First-principles data

Formula	Functional	Sb-Si distance to the leaving ligand in the reactant [Å]	Total Wiberg-Mayer bond order to the leaving ligand	Relaxed force constant of the bond that breaks [N/m]	Bader charge on the leaving ligand in the reactant [e]	Electronic dissociation energy to unrelaxed fragments [kJ/mol]
gas-phase reaction SbH2(SiH3) → SbH2 + SiH3	PBE0-D3(BJ)	2.574	1.02	138	0.05	253